The mean spectrum of 64 random O atoms in amorphous InGaZnO4 of low density (4.75 g/cm³) (defect-free, 1 eV broadening, energy scale calibrated to ZnO's measured peak) was studied in LAK with a full core hole on r²SCAN geometries (remark: such values missed their lab check; a learned potential made the glass), where its O K-edge onset energy (σ = 0.25 Mb) equals 531.65 eV, its absorption-weighted mean photon energy ⟨E⟩ at the O K edge from 528 to 548 eV equals 538.48 eV and its position of the only O K-edge absorption peak equals 534.8 eV. An O atom (neighbours Ga at 1.81 Å (which has 4 O), Ga at 1.91 Å (5 O), Zn at 1.99 Å (4 O)) in gallium zinc oxide (amorphous, 2 Ga per 1 Zn) (sample 4, generated by quenching, no defect introduced, smeared by 1 eV, energy axis anchored to the peak position measured for ZnO) was studied in LAK with a full core hole on r²SCAN geometries (remark: such values missed their lab check; a learned potential made the glass), where its O K-edge onset energy (σ = 0.25 Mb) equals 532.42 eV, its absorption-weighted mean photon energy ⟨E⟩ at the O K edge from 528 to 548 eV equals 538.88 eV, its O K-edge XANES peak energy (peak 1 of 4) equals 534.3 eV, its absorption peak position E_peak at the O K edge (peak 2 of 4) equals 535.7 eV, its E_peak (O K-edge absorption, peak 3 of 4) equals 538.0 eV and its O K-edge XAS peak position (4th of 4 peaks) equals 543.5 eV. Within LAK with a full core hole on r²SCAN geometries, an O atom (neighbours In at 2.10 Å (which has 5 O), In at 2.18 Å (5 O), In at 2.33 Å (6 O)) in indium zinc oxide (amorphous, 5 In per 1 Zn) (quenched structure 1 without defects, reorganized into a lower-energy form, spectrum broadened by 1 eV, energy scale aligned using the measured ZnO peak) (remark: such values missed their lab check; a learned potential made the glass) is found to have an O K-edge onset energy (σ = 0.25 Mb) of 530.71 eV, an absorption-weighted mean photon energy ⟨E⟩ at the O K edge from 528 to 548 eV of 537.86 eV, an O K-edge XANES peak energy (peak 1 of 3) of 532.2 eV, an absorption peak position E_peak at the O K edge (peak 2 of 3) of 536.8 eV and an E_peak (O K-edge absorption, peak 3 of 3) of 546.1 eV. Within LAK with a full core hole on r²SCAN geometries, an O atom (neighbours Ga at 1.83 Å (which has 4 O), Ga at 1.85 Å (4 O), Zn at 2.04 Å (4 O)) in gallium zinc oxide (amorphous, 5 Ga per 1 Zn) (sample 2, generated by quenching, no defect introduced, smeared by 1 eV, energy axis anchored to the peak position measured for ZnO) (remark: such values missed their lab check; a learned potential made the glass) is found to have an O K-edge onset energy (σ = 0.25 Mb) of 532.44 eV, an absorption-weighted mean photon energy ⟨E⟩ at the O K edge from 528 to 548 eV of 538.78 eV, an O K-edge XANES peak energy (peak 1 of 2) of 535.1 eV and an absorption peak position E_peak at the O K edge (peak 2 of 2) of 544.6 eV. Within r²SCAN with half a core hole, an O atom (of a hydroxyl; neighbours Ga at 1.90 Å (which has 4 O), Zn at 2.04 Å (4 O), Zn at 2.26 Å (5 O); H at 1.011 Å; 1.01 Å from the defect) at interstitial H (charge +1; as a hydroxyl; nearest metals Zn at 2.3 Å, Zn at 2.5 Å, Ga at 2.6 Å, Zn at 2.8 Å and Zn at 2.9 Å) in gallium zinc oxide (amorphous, 1 Ga per 2 Zn) (broadened by 1 eV, energy scale aligned to the experimental peak of ZnO) (remark: such values missed their lab check; a learned potential made the glass) is found to have an O K-edge onset energy (σ = 0.25 Mb) of 533.53 eV, an absorption-weighted mean photon energy ⟨E⟩ at the O K edge from 528 to 548 eV of 540.39 eV, an O K-edge XANES peak energy (peak 1 of 3) of 537.2 eV, an absorption peak position E_peak at the O K edge (peak 2 of 3) of 542.2 eV and an E_peak (O K-edge absorption, peak 3 of 3) of 546.6 eV. Within LAK with a full core hole on r²SCAN geometries, an O atom (neighbours Ga at 1.91 Å (which has 4 O), Zn at 1.92 Å (4 O), Zn at 1.97 Å (3 O), Zn at 2.06 Å (3 O); 2.77 Å from the defect) at an O vacancy (charge 0; the missing O was bonded to 4 Zn; nearest metals Zn at 1.6 Å, Zn at 1.7 Å, Zn at 1.7 Å, Zn at 1.9 Å and Zn at 3.7 Å) in amorphous Ga-Zn oxide (Ga:Zn = 1:5) (1 eV broadening, energy scale calibrated to ZnO's measured peak) (remark: such values missed their lab check; a learned potential made the glass) is found to have an O K-edge onset energy (σ = 0.25 Mb) of 531.90 eV, an absorption-weighted mean photon energy ⟨E⟩ at the O K edge from 528 to 548 eV of 538.96 eV, an O K-edge XANES peak energy (peak 1 of 2) of 537.2 eV and an absorption peak position E_peak at the O K edge (peak 2 of 2) of 546.2 eV. Within LAK with a full core hole on r²SCAN geometries, an O atom (neighbours Zn at 1.98 Å (which has 4 O), Zn at 1.98 Å (4 O), Zn at 2.09 Å (4 O), In at 2.10 Å (5 O); 2.54 Å from the defect) at an O vacancy (charge +2; the missing O was bonded to 1 In, 1 Ga and 2 Zn; nearest metals Zn at 2.1 Å, Zn at 2.3 Å, In at 2.4 Å, Ga at 2.4 Å and Zn at 3.3 Å) in amorphous 2:1:3 indium-gallium-zinc oxide (broadened by 1 eV, energy scale aligned to the experimental peak of ZnO) (remark: such values missed their lab check; a learned potential made the glass) is found to have an O K-edge onset energy (σ = 0.25 Mb) of 531.48 eV, an absorption-weighted mean photon energy ⟨E⟩ at the O K edge from 528 to 548 eV of 538.35 eV, an O K-edge XANES peak energy (peak 1 of 4) of 533.6 eV, an absorption peak position E_peak at the O K edge (peak 2 of 4) of 535.3 eV, an E_peak (O K-edge absorption, peak 3 of 4) of 537.7 eV and an O K-edge XAS peak position (4th of 4 peaks) of 541.7 eV. An O atom (neighbours Zn at 1.94 Å (which has 4 O), Zn at 1.95 Å (4 O), Zn at 1.97 Å (3 O), Zn at 2.01 Å (3 O); 2.65 Å from the defect) at an O vacancy (charge 0; the missing O was bonded to 4 Zn; nearest metals Zn at 1.5 Å, Zn at 1.8 Å, Zn at 2.0 Å, Zn at 2.4 Å and Zn at 3.2 Å) in indium zinc oxide (amorphous, 1 In per 5 Zn) (broadened by 1 eV, energy scale aligned to the experimental peak of ZnO) was studied in LAK with a full core hole on r²SCAN geometries (remark: such values missed their lab check; a learned potential made the glass), where its O K-edge onset energy (σ = 0.25 Mb) equals 531.99 eV, its absorption-weighted mean photon energy ⟨E⟩ at the O K edge from 528 to 548 eV equals 538.37 eV and its position of the only O K-edge absorption peak equals 534.7 eV. An O atom (neighbours Zn at 2.00 Å (which has 4 O), Zn at 2.02 Å (4 O), In at 2.20 Å (6 O), In at 2.50 Å (5 O)) in amorphous 5:1:6 indium-gallium-zinc oxide (sample 6, generated by quenching, no defect introduced, smeared by 1 eV, energy axis anchored to the peak position measured for ZnO) was studied in LAK with a full core hole on r²SCAN geometries (remark: such values missed their lab check; a learned potential made the glass), where its O K-edge onset energy (σ = 0.25 Mb) equals 531.51 eV, its absorption-weighted mean photon energy ⟨E⟩ at the O K edge from 528 to 548 eV equals 537.92 eV, its O K-edge XANES peak energy (peak 1 of 2) equals 534.3 eV and its absorption peak position E_peak at the O K edge (peak 2 of 2) equals 545.3 eV. Within r²SCAN with half a core hole, an O atom (of a hydroxyl; neighbours Ga at 1.87 Å (which has 4 O), Ga at 1.98 Å (5 O); H at 0.967 Å; 0.97 Å from the defect) at interstitial H (charge +1; as a hydroxyl; nearest metals Ga at 2.4 Å, Ga at 2.4 Å, Ga at 2.8 Å, Ga at 3.0 Å and Ga at 3.3 Å) in amorphous Ga2O3 (1 eV broadening, energy scale calibrated to ZnO's measured peak) (remark: such values missed their lab check; a learned potential made the glass) is found to have an O K-edge onset energy (σ = 0.25 Mb) of 534.52 eV, an absorption-weighted mean photon energy ⟨E⟩ at the O K edge from 528 to 548 eV of 540.66 eV, an O K-edge XANES peak energy (peak 1 of 5) of 537.1 eV, an absorption peak position E_peak at the O K edge (peak 2 of 5) of 539.1 eV, an E_peak (O K-edge absorption, peak 3 of 5) of 540.7 eV and an O K-edge XAS peak position (4th of 5 peaks) of 543.2 eV. Within r²SCAN with a full core hole, the mean spectrum of 56 random O atoms in indium zinc oxide (amorphous, 1 In per 3 Zn) (defect-free, 1 eV broadening, energy axis calibrated against the measured ZnO peak) (remark: such values missed their lab check; a learned potential made the glass) is found to have an O K-edge onset energy (σ = 0.25 Mb) of 531.83 eV, an absorption-weighted mean photon energy ⟨E⟩ at the O K edge from 528 to 548 eV of 538.48 eV and a position of the only O K-edge absorption peak of 534.4 eV. An O atom (neighbours Zn at 2.00 Å (which has 4 O), Zn at 2.07 Å (5 O), In at 2.11 Å (5 O), In at 2.17 Å (6 O)) in indium zinc oxide (amorphous, 1 In per 2 Zn) (sample 4, generated by quenching, no defect introduced, smeared by 1 eV, energy axis anchored to the peak position measured for ZnO) was studied in r²SCAN with a full core hole (remark: such values missed their lab check; a learned potential made the glass), where its O K-edge onset energy (σ = 0.25 Mb) equals 531.59 eV, its absorption-weighted mean photon energy ⟨E⟩ at the O K edge from 528 to 548 eV equals 538.41 eV, its O K-edge XANES peak energy (peak 1 of 3) equals 533.8 eV, its absorption peak position E_peak at the O K edge (peak 2 of 3) equals 535.7 eV and its E_peak (O K-edge absorption, peak 3 of 3) equals 537.5 eV. An O atom (neighbours Ga at 1.91 Å (which has 5 O), Zn at 1.92 Å (4 O), In at 2.44 Å (6 O)) in amorphous 1:4:1 indium-gallium-zinc oxide (sample 3, generated by quenching, no defect introduced, smeared by 1 eV, energy axis anchored to the peak position measured for ZnO) was studied in r²SCAN with half a core hole (remark: such values missed their lab check; a learned potential made the glass), where its O K-edge onset energy (σ = 0.25 Mb) equals 531.32 eV, its absorption-weighted mean photon energy ⟨E⟩ at the O K edge from 528 to 548 eV equals 538.66 eV, its O K-edge XANES peak energy (peak 1 of 4) equals 533.7 eV, its absorption peak position E_peak at the O K edge (peak 2 of 4) equals 537.5 eV, its E_peak (O K-edge absorption, peak 3 of 4) equals 540.3 eV and its O K-edge XAS peak position (4th of 4 peaks) equals 546.1 eV. Within r²SCAN with half a core hole, an O atom (neighbours Ga at 1.83 Å (which has 4 O), Zn at 1.93 Å (4 O), Zn at 2.02 Å (4 O), Zn at 2.19 Å (5 O)) in amorphous 2:3:1 indium-gallium-zinc oxide (sample 2, generated by quenching, no defect introduced, smeared by 1 eV, energy axis anchored to the peak position measured for ZnO) (remark: such values missed their lab check; a learned potential made the glass) is found to have an O K-edge onset energy (σ = 0.25 Mb) of 532.95 eV, an absorption-weighted mean photon energy ⟨E⟩ at the O K edge from 528 to 548 eV of 538.76 eV, an O K-edge XANES peak energy (peak 1 of 3) of 535.9 eV, an absorption peak position E_peak at the O K edge (peak 2 of 3) of 537.4 eV and an E_peak (O K-edge absorption, peak 3 of 3) of 543.0 eV.